Simulation summary

According to PBEsol on rescaled r2SCAN geometries, an unsupported 0.43-nm-thick nanosheet with (111) faces, made of IrAl (Pm3̄m) (5 atomic layers, both faces Al-terminated, 300 K, current along [10-1]) (remark: not checked against measurements) has a ballistic conductance per unit width of 3.64 G₀/nm, a ballistic conductance per unit cross-sectional area of 0.653 ×10¹⁵ S/m², a ballistic conductance per unit area relative to bulk of 2.04 and a fraction of bulk conductivity at the same constant scattering time of 0.976.
According to PBEsol on rescaled r2SCAN geometries, an unsupported 1.13-nm-thick nanosheet with (101) faces, made of ditungsten nitride (W₂N) (I4₁/amd) (18 atomic layers, both faces W-terminated and cut 0.94 Å above the next N/W layer, 300 K, current along [1-1-1]) (remark: not checked against measurements; functionals differ widely on its moments) has a ballistic conductance per unit width of 6.42 G₀/nm, a ballistic conductance per unit cross-sectional area of 0.442 ×10¹⁵ S/m², a ballistic conductance per unit area relative to bulk of 0.525 and a fraction of bulk conductivity at the same constant scattering time of 0.240.
At the PBEsol + non-self-consistent spin-orbit coupling on rescaled r2SCAN geometries level, an unsupported 2.9-nm-thick nanosheet with (100) faces, made of tantalum(IV) carbide (TaC) (Fm3̄m) (13 atomic layers, 300 K, current along [011]) (remark: not checked against measurements) shows a G_ball/W (ΔEF = -0.2 eV) of 34.2 G₀/nm, a G_ball/W (ΔEF = -0.1 eV) of 35.6 G₀/nm, a G_ball/W (ΔEF = +0.1 eV) of 39.8 G₀/nm and a G_ball/W (ΔEF = +0.2 eV) of 41.1 G₀/nm.
At the r2SCAN level, an unsupported 0.21-nm-thick nanosheet with (110) faces, made of gold dialuminide (AuAl₂) (Fm3̄m) (1 atomic layer, 300 K, current along [1-10]) (remark: not checked against measurements) shows a ballistic conductance per unit width of 4.63 G₀/nm, a ballistic conductance per unit cross-sectional area of 1.69 ×10¹⁵ S/m², a ballistic conductance per unit area relative to bulk of 2.37 and a fraction of bulk conductivity at the same constant scattering time of 1.94.
According to PBEsol + non-self-consistent spin-orbit coupling on rescaled r2SCAN geometries, an unsupported 3.05-nm-thick nanosheet with (112) faces, made of Al₃Hf (I4/mmm) (D022 structure, 13 atomic layers, 300 K, current along [11-1]) (remark: not checked against measurements) has a G_ball/W (ΔEF = -0.2 eV) of 14.6 G₀/nm, a G_ball/W (ΔEF = -0.1 eV) of 13.8 G₀/nm, a G_ball/W (ΔEF = +0.1 eV) of 12.5 G₀/nm and a G_ball/W (ΔEF = +0.2 eV) of 11.6 G₀/nm.
According to PBEsol + non-self-consistent spin-orbit coupling on rescaled r2SCAN geometries, an unsupported 3.03-nm-thick nanosheet with (0001) faces, made of tantalum(III) nitride (TaN) (P6̄m2) (21 atomic layers, both faces Ta-terminated, 300 K, current along [11-20]) (remark: not checked against measurements; functionals differ widely on its moments) has a ballistic conductance per unit width of 8.68 G₀/nm, a ballistic conductance per unit cross-sectional area of 0.223 ×10¹⁵ S/m², a ballistic conductance per unit area relative to bulk of 11.7 and a fraction of bulk conductivity at the same constant scattering time of 11.3.
According to r2SCAN, an unsupported 1.19-nm-thick nanosheet with (111) faces, made of metallic silver (Ag) (Fm3̄m) (5 atomic layers, with 6.9 N atoms/nm² adsorbed in an ordered layer on the top face, 300 K, current along [1-21]) (remark: not checked against measurements; magnetic here, unlike the bulk, perhaps spuriously; functionals differ widely on its moments; the adsorbed layer is unstable against desorbing as molecules) has a ballistic conductance per unit width of 9.31 G₀/nm, a ballistic conductance per unit cross-sectional area of 0.609 ×10¹⁵ S/m², a ballistic conductance per unit area relative to bulk of 0.701, a fraction of bulk conductivity at the same constant scattering time of 0.452, a relative contribution of the majority spin channel to the total ballistic conductance of 47 % and a ballistic conductance relative to the clean film along the same crystal direction of 0.699.
According to PBEsol + non-self-consistent spin-orbit coupling on rescaled r2SCAN geometries, an unsupported 1.82-nm-thick nanosheet with (001) faces, made of hafnium disilicide (HfSi₂) (Cmcm) (10 atomic layers, 300 K, current along [1-10]) (remark: not checked against measurements) has a ballistic conductance per unit width of 4.11 G₀/nm, a ballistic conductance per unit cross-sectional area of 0.176 ×10¹⁵ S/m², a ballistic conductance per unit area relative to bulk of 0.695 and a fraction of bulk conductivity at the same constant scattering time of 0.467.
At the PBEsol on rescaled r2SCAN geometries level, a free-standing 1.91 nm thick (110) film of ScAl (Pm-3m) (8 atomic layers, 300 K, current along [1-10]) (remark: not checked against measurements) shows a G_ball/W (ΔEF = -0.2 eV) of 8.73 G₀/nm, a G_ball/W (ΔEF = -0.1 eV) of 9.20 G₀/nm, a G_ball/W (ΔEF = +0.1 eV) of 9.15 G₀/nm and a G_ball/W (ΔEF = +0.2 eV) of 10.3 G₀/nm.
According to RPBE on rescaled r2SCAN geometries, an unsupported 0.73-nm-thick nanosheet with (100) faces, made of osmium monosilicide (OsSi) (Pm3̄m) (5 atomic layers, both faces Si-terminated, 300 K, current along [011]) (remark: not checked against measurements; a lower magnetic state may have been missed; functionals differ widely on its moments) has a G_ball/W (ΔEF = -0.2 eV) of 9.64 G₀/nm, a G_ball/W (ΔEF = -0.1 eV) of 9.62 G₀/nm, a G_ball/W (ΔEF = +0.1 eV) of 7.21 G₀/nm and a G_ball/W (ΔEF = +0.2 eV) of 7.20 G₀/nm.
At the RPBE on rescaled r2SCAN geometries level, an unsupported 1.78-nm-thick nanosheet with (101̄0) faces, made of tantalum heminitride (Ta₂N) (P3̄m1) (20 atomic layers, both faces Ta-terminated and cut 0.89 Å above the next Ta layer, 300 K, current along [1-210]) (remark: not checked against measurements; functionals differ widely on its moments) shows a ballistic conductance per unit width of 11.8 G₀/nm, a ballistic conductance per unit cross-sectional area of 0.512 ×10¹⁵ S/m², a ballistic conductance per unit area relative to bulk of 0.754 and a fraction of bulk conductivity at the same constant scattering time of 0.409.
According to PBEsol + non-self-consistent spin-orbit coupling on rescaled r2SCAN geometries, an unsupported 2.23-nm-thick nanosheet with (0001) faces, made of rhenium (Re) (P6₃/mmc) (10 atomic layers, 300 K, current along [11-20]) (remark: not checked against measurements) has a ballistic conductance per unit width of 29.0 G₀/nm, a ballistic conductance per unit cross-sectional area of 1.01 ×10¹⁵ S/m², a ballistic conductance per unit area relative to bulk of 1.04 and a fraction of bulk conductivity at the same constant scattering time of 1.02.
At the PBEsol on rescaled r2SCAN geometries level, a free-standing 0.8 nm thick (010) film of Ru2Si (Pnma) (4 atomic layers, 300 K, current along [001]) (remark: not checked against measurements) shows a G_ball/W (ΔEF = -0.2 eV) of 3.56 G₀/nm, a G_ball/W (ΔEF = -0.1 eV) of 3.37 G₀/nm, a G_ball/W (ΔEF = +0.1 eV) of 4.30 G₀/nm and a G_ball/W (ΔEF = +0.2 eV) of 4.10 G₀/nm.
At the RPBE on rescaled r2SCAN geometries level, an unsupported 0.83-nm-thick nanosheet with (101̄0) faces, made of Al₃Ir (P6₃/mmc) (7 atomic layers, both faces Al-terminated, 300 K, current along [0001]) (remark: not checked against measurements) shows a G_ball/W (ΔEF = -0.2 eV) of 2.83 G₀/nm, a G_ball/W (ΔEF = -0.1 eV) of 2.27 G₀/nm, a G_ball/W (ΔEF = +0.1 eV) of 1.39 G₀/nm and a G_ball/W (ΔEF = +0.2 eV) of 2.48 G₀/nm.
At the PBEsol on rescaled r2SCAN geometries level, a free-standing 1.05 nm thick (100) film of OsAl (Pm-3m) (7 atomic layers, both faces Al-terminated, 300 K, current along [010]) (remark: not checked against measurements) shows a G_ball/W (ΔEF = -0.2 eV) of 13.4 G₀/nm, a G_ball/W (ΔEF = -0.1 eV) of 13.5 G₀/nm, a G_ball/W (ΔEF = +0.1 eV) of 10.6 G₀/nm and a G_ball/W (ΔEF = +0.2 eV) of 8.35 G₀/nm.
According to RPBE on rescaled r2SCAN geometries, an unsupported 0.61-nm-thick nanosheet with (001) faces, made of palladium monosilicide (PdSi) (Pnma) (8 atomic layers, both faces Si-terminated and cut 0.73 Å above the next Pd layer, 300 K, current along [100]) (remark: not checked against measurements) has a G_ball/W (ΔEF = -0.2 eV) of 3.59 G₀/nm, a G_ball/W (ΔEF = -0.1 eV) of 3.23 G₀/nm, a G_ball/W (ΔEF = +0.1 eV) of 4.07 G₀/nm and a G_ball/W (ΔEF = +0.2 eV) of 3.67 G₀/nm.
At the RPBE on rescaled r2SCAN geometries level, an unsupported 1.79-nm-thick nanosheet with (001) faces, made of platinum monosilicide (PtSi) (Pnma) (24 atomic layers, both faces Si-terminated and cut 0.66 Å above the next Pt layer, 300 K, current along [010]) (remark: not checked against measurements) shows a G_ball/W (ΔEF = -0.2 eV) of 12.0 G₀/nm, a G_ball/W (ΔEF = -0.1 eV) of 11.0 G₀/nm, a G_ball/W (ΔEF = +0.1 eV) of 9.76 G₀/nm and a G_ball/W (ΔEF = +0.2 eV) of 9.56 G₀/nm.
At the r2SCAN level, an unsupported 0.23-nm-thick nanosheet with (100) faces, made of hafnium(III) nitride (HfN) (Fm3̄m) (1 atomic layer, 300 K, current along [011]) (remark: not checked against measurements; magnetic here, unlike the bulk, perhaps spuriously; functionals differ widely on its moments; another spin state competes) shows a G_ball/W (ΔEF = -0.2 eV) of 1.89 G₀/nm, a G_ball/W (ΔEF = -0.1 eV) of 1.83 G₀/nm, a G_ball/W (ΔEF = +0.1 eV) of 1.98 G₀/nm and a G_ball/W (ΔEF = +0.2 eV) of 2.34 G₀/nm.
At the RPBE on rescaled r2SCAN geometries level, an unsupported 3.96-nm-thick nanosheet with (010) faces, made of zirconium disilicide (ZrSi₂) (Cmcm) (26 atomic layers, both faces Si-terminated and cut 2.14 Å above the next Zr layer, 300 K, current along [001]) (remark: not checked against measurements) shows a ballistic conductance per unit width of 20.2 G₀/nm, a ballistic conductance per unit cross-sectional area of 0.392 ×10¹⁵ S/m², a ballistic conductance per unit area relative to bulk of 1.03 and a fraction of bulk conductivity at the same constant scattering time of 0.922.
At the r2SCAN level, an unsupported 1.75-nm-thick nanosheet with (100) faces, made of cobalt monosilicide (CoSi) (P2₁3) (32 atomic layers, both faces Co/Si-terminated and cut 0.87 Å above the next Co/Si layer, with 5.2 N atoms/nm² adsorbed in an ordered layer on the top face, 300 K, current along the more conductive in-plane <100> axis) (remark: not checked against measurements; magnetic here, unlike the bulk, perhaps spuriously; functionals differ widely on its moments) shows a ballistic conductance per unit width of 3.14 G₀/nm, a ballistic conductance per unit cross-sectional area of 0.139 ×10¹⁵ S/m², a ballistic conductance per unit area relative to bulk of 2.11, a fraction of bulk conductivity at the same constant scattering time of 2.21, a relative contribution of the majority spin channel to the total ballistic conductance of 58 % and a ballistic conductance relative to the clean film along the same crystal direction of 0.712.
At the RPBE on rescaled PBEsol geometries level, a free-standing 1.19 nm thick (0001) film of Co (P63/mmc) (6 atomic layers, with 9.6 H atoms/nm² adsorbed in an ordered layer on the top face, 300 K, current along [11-20]) (remark: not checked against measurements) shows a ballistic conductance per unit width of 14.0 G₀/nm, a ballistic conductance per unit cross-sectional area of 0.893 ×10¹⁵ S/m², a ballistic conductance per unit area relative to bulk of 0.838, a fraction of bulk conductivity at the same constant scattering time of 0.701 and a relative contribution of the majority spin channel to the total ballistic conductance of 43 %.
At the RPBE on rescaled r2SCAN geometries level, an unsupported 3.08-nm-thick nanosheet with (001) faces, made of diplatinum silicide (Pt₂Si) (I4/mmm) (21 atomic layers, both faces Si-terminated, 300 K, current along [110]) (remark: not checked against measurements) shows a ballistic conductance per unit width of 14.7 G₀/nm, a ballistic conductance per unit cross-sectional area of 0.364 ×10¹⁵ S/m², a ballistic conductance per unit area relative to bulk of 0.684 and a fraction of bulk conductivity at the same constant scattering time of 0.516.
According to PBEsol + non-self-consistent spin-orbit coupling on rescaled r2SCAN geometries, an unsupported 3.66-nm-thick nanosheet with (001) faces, made of zirconium trialuminide (Al₃Zr) (I4/mmm) (D023 structure, 25 atomic layers, both faces Al-terminated and cut 2.14 Å above the next Al/Zr layer, 300 K, current along [110]) (remark: not checked against measurements) has a G_ball/W (ΔEF = -0.2 eV) of 19.1 G₀/nm, a G_ball/W (ΔEF = -0.1 eV) of 19.9 G₀/nm, a G_ball/W (ΔEF = +0.1 eV) of 21.3 G₀/nm and a G_ball/W (ΔEF = +0.2 eV) of 23.4 G₀/nm.
At the RPBE on rescaled r2SCAN geometries level, an unsupported 1.75-nm-thick nanosheet with (001) faces, made of titanium monosilicide (TiSi) (Pnma) (28 atomic layers, both faces Si/Ti-terminated and cut 1.13 Å above the next Si/Ti layer, 300 K, current along [010]) (remark: not checked against measurements) shows a ballistic conductance per unit width of 5.42 G₀/nm, a ballistic conductance per unit cross-sectional area of 0.238 ×10¹⁵ S/m², a ballistic conductance per unit area relative to bulk of 0.943 and a fraction of bulk conductivity at the same constant scattering time of 0.613.